Calculated properties

At the r2SCAN+rVV10 level, L12 GeNi₃ (#221) shows an average DOS within approximately ±0.2 eV of the Fermi level of 0.576 states/eV per atom and an average electron speed at the Fermi level of 1.529 10⁵ m/s.
At the HSEsol level, Co3AgC (Pm-3m) shows an average DOS within approximately ±0.2 eV of the Fermi level of 0.160 states/eV per atom, a spin polarisation in the vicinity of the Fermi level of 16.82 % and a largest single-site spin moment (m_max) of 1.980 μB.
According to DFT-PBEsol, CaSiZn₂ (#166) has an average DOS within approximately ±0.2 eV of the Fermi level of 0.444 states/eV per atom, an average electron speed at the Fermi level of 6.431 10⁵ m/s, a G_VRH of 27.30 GPa, a Hill Young's modulus EH of 70.35 GPa, an elastic constant C11 of 125.2 GPa and an elastic constant C12 of 45.60 GPa.
According to rMS-RPBEl, Co₄MoTi₅ (#123) (+1.5% biaxial strain in the (110) plane) has an average DOS within approximately ±0.2 eV of the Fermi level of 1.044 states/eV per atom.
At the DFT-r2SCAN level, CuHfSn (#186) (on the lattice of CuTiSn) shows an average DOS within approximately ±0.2 eV of the Fermi level of 0.282 states/eV per atom, a Drude ħω_p (rms average over x, y and z) of 3.461 eV, a ħω_p,ab of 2.312 eV, a c-axis Drude plasma frequency of 5.025 eV, a ρ0λ averaged over transport directions of 22.33 10⁻¹⁶ Ω m² and a bulk resistivity × MFP, basal plane of 46.16 10⁻¹⁶ Ω m².
At the TASK level, CuV (#65) (on the lattice of VIr) shows an average DOS within approximately ±0.2 eV of the Fermi level of 1.246 states/eV per atom and an average electron speed at the Fermi level of 1.920 10⁵ m/s.
At the WC level, CTaTi (#11) shows an average DOS within approximately ±0.2 eV of the Fermi level of 0.824 states/eV per atom.
At the DFT-HSE06 level, BaPdCuGa (R3m) (-3% biaxial strain in the (0001) plane) shows an average DOS within approximately ±0.2 eV of the Fermi level of 0.579 states/eV per atom, an average electron speed at the Fermi level of 5.588 10⁵ m/s and an average in-plane stress (tensile positive) of -4.478 GPa.
According to DFT-HSE06, Cd5SSe2Te2 (I4mm) has an average DOS within approximately ±0.2 eV of the Fermi level of 0.089 states/eV per atom.
At the PBEsol+SOC level, Co₄Si (#87) (-1.5% uniaxial strain along [001]) shows an average DOS within approximately ±0.2 eV of the Fermi level of 1.325 states/eV per atom, a largest single-site spin moment (m_max) of 1.167 μB and a max. abs. orbital moment on a single atom of 0.056 μB.
According to LAK, AgBi₂In₂Ni (#22) has an average DOS within approximately ±0.2 eV of the Fermi level of 0.440 states/eV per atom.
According to AM05, BGa₂InSb₄ (#6) (+3% biaxial strain in the (001) plane) (remark: doubtful: the average over energy may be far from the value at the Fermi level itself, and can even change the other way) has an average DOS within approximately ±0.2 eV of the Fermi level of 0.078 states/eV per atom.
According to DFT-PBEsol, YCo2BSi (I4mm) (on the lattice of ScCo2BSi) has an average DOS within approximately ±0.2 eV of the Fermi level of 0.375 states/eV per atom, a Drude ħω_p (rms average over x, y and z) of 5.005 eV, a ħω_p,ab of 4.162 eV, a c-axis Drude plasma frequency of 6.365 eV, a ρ0λ averaged over transport directions of 11.10 10⁻¹⁶ Ω m² and a bulk resistivity × MFP, basal plane of 14.81 10⁻¹⁶ Ω m².
At the DFT (LDA) level, SSeTe₂Zr₂ (#156) shows an average DOS within approximately ±0.2 eV of the Fermi level of 0.234 states/eV per atom.
According to optB88-vdW, MoSeTe (#164) has an average DOS within approximately ±0.2 eV of the Fermi level of 0.526 states/eV per atom.
According to vdW-DF, Al₅CuLa (#123) has an average DOS within approximately ±0.2 eV of the Fermi level of 0.409 states/eV per atom.